Computed values

When molybdenum segregated at the Ru(0001)∥TiN(001) coincidence interface (one solute atom per 1.01 nm², matched at 16:11 surface cells, rotated by 4.3°, TiN strained by 3.1% and -0.2%) is calculated with DFT (r2SCAN) (remark: not checked against measurements; an idealized interface, with no sites tried inside the TiN), the surface segregation energy E_seg^surf relative to substitution in bulk Ru, solute on the Ru fracture surface (negative if bound) is -0.43 eV.

When O_i point defect near the SiO₂-on-Si₃N₄ interface (1.4 Å into the amorphous Si3N4 from interface 2, bonded to 2 Si at charge +2, bonded to 2 Si at charge -2) is calculated with TASK (remark: one site in one model; one charge is only metastable; the glass itself may hold the carrier; includes a wider rearrangement of the stack; the defect moves or rebonds away from this site; not converged with the cell's size; its depth differs with its charge; the same calculation in HSE06 missed its lab check), the thermodynamic charge-state transition energy (+2/+1) measured from the valence band top of amorphous Si₃N₄ is -0.23 eV.

When K interstitial near the amorphous SiO₂/amorphous InGaZnO₄ interface (2.0 Å into the amorphous SiO2 from interface 2, bonded to 6 O at charge +1) is calculated with TASK (remark: one site in one model; shallow levels aren't counted), the q for E_VBM ≤ E_F ≤ E_CBM in a-InGaZnO₄ is 1 e.

We ran TASK on r²SCAN geometries on silicon-doped InAlP₂ (P-4m2) containing 3.4×10²⁰ cm⁻³ of substitutional Si_Al (3.12% of that sublattice) (ordered alloy, periodic array of neutral dopants, at the undoped r2SCAN lattice, no spin-orbit coupling) (remark: the same calculation in HSE06 missed its lab check; the sampled k-points may miss some valleys) and found that its E_F − E_VBM is 2.544 eV, its electron optical mass is 0.542 m_e and its ω_p (unscreened) is 0.930 eV.

When antimony atoms randomly occupying silicon lattice sites in cubic CoSi₂ (cobalt disilicide) (Fm3̄m, #225) (12.1 per 100 lattice sites, or 18% of the Si sites) is calculated with DFT (PBEsol), the closest Sb···Sb contact is 2.81 angstrom, the closest Sb···Co contact is 2.37 angstrom, the closest Sb···Si contact is 2.66 angstrom, the closest Co···Co contact is 3.49 angstrom, the closest Co···Si contact is 2.18 angstrom and the closest Si···Si contact is 2.51 angstrom.

When a Si dangling bond (backed by two O and one Si) with added O (charge -1; 1.8 Å into the amorphous SiO2 from the interface; nearest its centre are O at 0.8 Å, Si at 0.8 Å and O at 2.0 Å) in a stack of (110)Si/SiO₂ structure is calculated with PBEsol on HSE06 geometries (remark: atoms' shifts narrowly missed their lab check; one small model of the interface), the change in initial-state Si 2p binding energy caused by the defect at one atom 3.7 Å from its centre is -0.08 eV, the change in initial-state O 1s binding energy caused by the defect at one atom 4.0 Å from its centre is -0.06 eV, the change in initial-state O 1s binding energy caused by the defect at one atom 4.2 Å from its centre is -0.17 eV and the change in initial-state Si 2p binding energy caused by the defect at one atom 4.5 Å from its centre is -0.61 eV.

When an O atom (bonded to 3 Ga; 2.82 Å from the defect) at an O vacancy holding one H (charge +1; as H on metal; the missing O was bonded to 3 Ga; nearest metals Ga at 1.7 Å, Ga at 2.1 Å, Ga at 2.3 Å, Ga at 3.3 Å and Ga at 3.3 Å) in Ga₂O₃ (amorphous) is calculated with DFT (r2SCAN) (remark: such values missed their lab check; a learned potential made the glass), the C_Q (e²qQ/h) of ¹⁷O is 6.12 MHz and the quadrupolar asymmetry is 0.46.

When a free-standing (01-11) film of 6 cation layers cut from hexagonal (P-3m1) La2O3 (indexed on a 3.9 × 3.9 × 6.1 Å cell, 2×1 cell, with 2 × (O added as a peroxide) on each face per 55 Å² cell) is calculated with r²SCAN+rVV10 (remark: not checked against measurements), the d_1,2 (cation layers numbered from the surface, mean of both surfaces) is 3.037 angstrom, the d_2,3 (cation layers numbered from the surface, mean of both surfaces) is 2.984 angstrom and the d_3,4 (cation layers numbered from the surface, mean of both surfaces) is 2.960 angstrom.